| crystal | symmetry | functional | remark | harmonic mean of the directional hole effective masses [m0] |
|---|---|---|---|---|
| Sn3GeSi2N8 | Pm | GLLB-SC | doubtful | 2.159 |